DFT results

Within rVV10, Sn2TiSe4Te2 (space group C2/m) (at 6 GPa) is found to have an average DOS within approximately ±0.2 eV of the Fermi level of 0.417 states/eV per atom.